DFT results

Crystal & Case & Functional & Remark & Result \\
\hline
m-HfO₂(001) on a-SiO₂ & O vacancy (charge -2; 1.8 Å into the monoclinic HfO2 from the interface; nearest its centre are Hf at 1.9 Å, Hf at 2.0 Å and Hf at 2.1 Å) in a stack & PBEsol on HSE06 geometries & atoms' shifts narrowly missed their lab check; one small model of the interface & initial-state shift in the 4f binding energy of one hafnium atom caused by the defect centered 3.5 Å away -0.51 eV; initial-state ΔBE(O 1s) due to the defect (single atom, 3rd highest ΔBE of 3 site types 3.6 Å from defect center) -1.36 eV; initial-state O 1s core-level shift (CLS) in binding energy due to the defect for a single atom at 3.6 Å from its centre (2nd highest in value of 3 inequivalent sites there) -0.65 eV; initial-state O 1s core-level shift (CLS) in binding energy due to the defect for a single atom at 3.6 Å from its centre (highest in value of 3 inequivalent sites there) -0.40 eV; initial-state shift in the 4f binding energy of one hafnium atom caused by the defect centered 3.7 Å away -1.00 eV \\
metal-insulator-metal stack (monoclinic HfO₂(010), W(110) electrodes, O excess of 5.6 atoms/nm²) & interstitial O (1.5 Å into the monoclinic HfO2(010) from the electrode's outer plane; nearest its centre are O at 0.0 Å, Hf at 2.0 Å and W at 2.0 Å) in a stack & PBEsol on r²SCAN geometries & atoms' shifts narrowly missed their lab check; one small model of the interface & initial-state shift in the 4f binding energy of one hafnium atom caused by the defect centered 2.0 Å away -0.17 eV; initial-state shift in the 4f binding energy of one tungsten atom caused by the defect centered 2.0 Å away 0.33 eV; initial-state shift in the 4f binding energy of one tungsten atom caused by the defect centered 2.1 Å away 0.39 eV; initial-state shift in the 1s binding energy of one oxygen atom caused by the defect centered 2.4 Å away -0.14 eV; defect-induced chemical shift of the oxygen 1s binding energy (initial state, one atom, lower-valued of 2 environments at 2.6 Å from the defect centre) -0.03 eV; defect-induced O 1s BE shift without final-state effects (one atom 2.6 Å from the defect center, higher signed value of the 2 site types there) 0.17 eV \\
monoclinic HfO2(010) between TiN(001) electrodes with 3.7 more O per nm² & Si on Ti's site (0.4 Å outside the electrode's outer plane; nearest its centre are Si at 0.0 Å, O at 1.7 Å and N at 1.8 Å) in a stack & PBEsol on r²SCAN geometries & atoms' shifts narrowly missed their lab check; one small model of the interface & initial-state shift in the 4f binding energy of one hafnium atom caused by the defect centered 3.3 Å away 0.08 eV; initial-state shift in the 2p binding energy of one titanium atom caused by the defect centered 3.4 Å away -0.11 eV; initial-state shift in the 1s binding energy of one oxygen atom caused by the defect centered 3.5 Å away -0.01 eV \\